DFT results

- monoclinic ordered SnS1.25Te0.75 [Cm, no. 8]: SevenNet-l3i5 (machine-learned potential) highest zone-centre vibration of the computed cell 277.8 cm⁻¹
- cubic vacancy-ordered double perovskite Rb2SnI6: PBEsol+D3(BJ) (remark: doubtful: the run may have ended in a false, metastable or unconverged electronic or spin state) shear modulus (Hill average) 5.79 GPa, Young's modulus (Hill average) 16.08 GPa, elastic constant C11 25.68 GPa, elastic constant C12 23.74 GPa, Poisson's ratio (Hill average) 0.390
- α-WSi2, neutral N interstitial (N_i), 27-atom simulation cell: rSCAN density of states within about 0.4 eV of the Fermi level 0.137 states/eV per atom
- rhombohedral PbSnSTe(11-20) surface [R3m, no. 160], 6.6-Å-thick slab: PW91 electron affinity 4.05 eV
- spinel MgGa2O4 [Fd-3m], neutral Mg vacancy, 28-atom cell, from the pure elements: PBEsol formation energy 8.92 eV
- tetragonal ordered InP0.5As0.5 [P-4m2, no. 115], S substituting for As (S_As), substitution level 1/8: revPBE+D3(BJ) (remark: doubtful: it includes the strain energy of another functional's geometry) substitution energy -0.21 eV
- ordered Hf0.5Zr0.5Se0.5S1.5, sheet: PBE mean distance to the nearest neighbour 2.580 Å, height between the outermost atoms 3.279 Å, lattice constant a 7.388 Å, lattice constant b 12.79 Å, mean distance from Se to its 3 nearest neighbours 2.690 Å, mean distance from S to its 3 nearest neighbours 2.566 Å
- orthorhombic LaCu4Ni [Cmmm, no. 65]: PBEsol formation energy -0.18 eV per atom; vs experiment: LaCu4Ni (P6/mmm): formation enthalpy -93.3 kJ/mol (298 K)
- orthorhombic ordered Sn0.75Si0.25O2 [Cmmm, no. 65], N substituting for O (N_O) (next to 1 Si and 2 Sn), substitution level 1/16: LDA (remark: doubtful: it includes the strain energy of another functional's geometry) substitution energy 4.23 eV
- cubic ordered PbTe0.25Se0.75 [Pm-3m, no. 221]: r2SCAN calculated widest gap near the Fermi level 0.381 eV, calculated gap between filled and empty levels 0.381 eV
- wollastonite (CaSiO3) [P-1], neutral O vacancy (site 1 of 9), 30-atom cell: HSE06@PBE calculated widest gap near the Fermi level 5.567 eV, calculated gap between filled and empty levels 5.567 eV
- NiAl, (110) film, thickness of about 14 Å, with substitution of the outermost Al by Ge: vdW-DF-C09 work function 4.67 eV
- orthorhombic AlOF [Pmmn, no. 59], sheet, 2-layer: PBE+D3(BJ) mean distance to the nearest neighbour 1.858 Å, height between the outermost atoms 9.957 Å, mean spacing of the layers 5.895 Å
- trigonal ZrCo6Ge6 [P-31m, no. 162], Bi substituting for Ge (Bi_Ge) (site 3 of 3), substitution level 1/18: r2SCAN density of states within about 0.4 eV of the Fermi level 0.589 states/eV per atom
- monoclinic SnBiSbTe4 [C2/m, no. 12]: r2SCAN calculated band gap 0.56 eV
- orthorhombic TiVGe2Si2 [F222, no. 22]: r2SCAN lattice constant a 4.786 Å, lattice constant b 8.293 Å, lattice constant c 8.549 Å
- K2RhF6, (10-10) film, thickness of about 10 Å, with substitution of the outermost K by Cs: r2SCAN magnetic moment 0.11 μB per atom
- rhombohedral ordered InAl0.5Ga0.5O3 [R3, no. 146]: PBEsol+D3(BJ) electron effective mass 0.23 electron masses
- SnGeSb2 [P-3m1]: r2SCAN density of states within about 0.4 eV of the Fermi level 0.436 states/eV per atom
- orthorhombic RbO(100) surface [Immm, no. 71], 4.2-Å-thick slab: WC electron affinity 0.89 eV
- tetragonal LaRhSi3(100) surface [I4mm, no. 107], 6.4-Å-thick slab: PBE density of states within about 0.2 eV of the Fermi level 0.399 states/eV per atom
- orthorhombic IrNi2Au(110) surface [Pmmm, no. 47], 4.3-Å-thick slab: LDA magnetic moment 0.45 μB per atom
- orthorhombic Ca2MgPdZn(100) surface [Imm2, no. 44], 8.7-Å-thick slab: PBEsol mean distance to the nearest neighbour 2.706 Å, distance between the film's outermost nuclei 6.603 Å, shortest distance between two atoms 2.509 Å
- tetragonal CoPtAl2 [P4/mmm, no. 123], Fe substituting for Co (Fe_Co), substitution level 1/8: PBEsol substitution energy 0.23 eV